| Compound | Space group | System | Theory | Remark | me* [m0] |
|---|---|---|---|---|---|
| ZrSe2 | R-3m | sheet, 4 layers | rVV10 | doubtful: the gap is so narrow that the bands may be inverted | 0.36 |
| orthorhombic IrGeP | Pmn21 | - | HISS | - | 0.59 |
| triclinic Au4In4Te3Se5 | P1 | - | LDA | - | 0.30 |
| NaRaIrH6 | F-43m | - | HLE17 | - | 0.84 |
| tetragonal K5AuI4 | I4/mmm | - | HSE | - | 0.62 |
| triclinic BSeS | P-1 | - | LDA | doubtful | 1.42 |
| orthorhombic Lu3NbO7 | Cmcm | - | r²SCAN | doubtful | 2.14 |
| rhombohedral MgCdSn2O6 | R3 | - | PBEsol+D3 | - | 0.23 |
| hexagonal RbLuO2 | P63/mmc | - | vdW-DF-C09 | - | 0.36 |
| wurtzite-stannite Ag2ZnGeS4 | - | - | vdW-DF2 | - | 0.15 |
| Ca4H2F2Br3Cl | Fmm2 | - | rVV10 | - | 0.61 |
| orthorhombic BeZn3Te2S2 | Cmm2 | - | HSE | - | 0.23 |